Simulation summary

compound & space group & functional & result \\
\hline
CsAuTe2Se & C2/c, #15 & PET-OMat-S (machine-learned potential) & bulk modulus B 11 GPa \\
BeHg3TeS3 & R3m, #160 & PET-MAD-S 1.6 (machine-learned potential) & ΔEf -0.39 eV/atom \\